Simulation summary

PET-OMat-S (machine-learned potential) gives a neutral Zr monovacancy (next to 8 Au and 4 Zr) in InAu2Zr3 (space group No. 123) (24-atom cell, from the pure elements) a defect formation energy of 1.82 eV. r²SCAN predicts that a neutral Cl monovacancy in PbCs2Cl6 (space group No. 147) (27-atom cell, from the pure elements) has a defect formation energy of 1.08 eV. optB86b-vdW predicts that a neutral Al-on-Nb antisite in D022 Al3Nb (36-atom cell, Nb-rich) (remark: doubtful: it includes the strain energy of another functional's geometry) has a defect formation energy of 3.64 eV. PET-MAD-S 1.6 (machine-learned potential) gives a neutral Pd monovacancy (site 1 of 3) in Ni4Pd3PtSi8 (space group No. 6) (32-atom cell, from the pure elements) a defect formation energy of 2.39 eV.